r²SCAN shifted to the HSE06 gap predicts that rhombohedral Cd3Ag2P10 (R3m) has a calculated offset of the absorption onset above the band gap of 0.18 eV, a lowest photon energy with direct absorption coefficient α_dir ≥ 10 μm⁻¹ of 2.21 eV, an optical absorption coefficient for vertical transitions at a wavelength of 589 nm of 6.6 per μm and a theoretical maximum power conversion efficiency of a 0.5 μm thick solar cell from direct absorption of 24.7 %.

r2SCAN meta-GGA predicts that monoclinic ZnB2O4 (C2/c) has a main component V_zz of the EFG tensor at Zn of -6.78 ×10²¹ V/m², a zinc electric field gradient (EFG) asymmetry parameter of 0.27, a Zn NQCC (absolute value) of 20.0 MHz, a highest-frequency Zn NQR line of 5.92 MHz, a main component V_zz of the EFG tensor at B of -0.52 ×10²¹ V/m² and a boron electric field gradient (EFG) asymmetry parameter of 0.75.

r²SCAN+rVV10 predicts that monoclinic C10H24BrN2NaO5 (C2) has a calculated smallest valence-to-conduction band separation at the same k-point of 5.54 eV.

r²SCAN+U gives tetragonal Ti2CaO4 (I41/a) an effective mass of conduction electrons within the a–b plane of 1.9 m0 and an electron m* (∥ c) of 5.6 m0.